Simulation summary

Calculations on the gas-phase dissociative electron attachment e⁻ + IrCp(py) → Ir(py) + Cp⁻ (py: pyridine) with B2GP-PLYP-D3(BJ)//ωB97X-D3(BJ) (remark: not checked against measurements; spin-contaminated) yield a thermochemical onset at 0 K of 3.60 eV.

With r2SCAN-D4//ωB97X-D3(BJ), we obtain for the gas-phase electron-impact dissociative ionization e + RuO(OH)$_2$ → RuO(OH)⁺ + OH + 2e (remark: not checked against measurements; a ground state's spin is unsure) a thermochemical onset at 0 K of 12.25 eV.